At the r2SCAN level, RbCu3S3 (Pm-3n) shows a magnetization M of 0.00 Bohr magnetons per atom.
According to r2SCANh, LiLu5Ti2O12 (P-1) has an E_f of -3.60 eV per atom.